formula & space group & case & theory & E_f [eV] \\
\hline
V3Mo & Fm-3m, no. 225 & neutral vacancy on the vanadium sublattice (next to 4 Mo and 4 V), supercell of 32 atoms, under vanadium-rich conditions & PET-OMAD-S (machine-learned potential) & 2.84 \\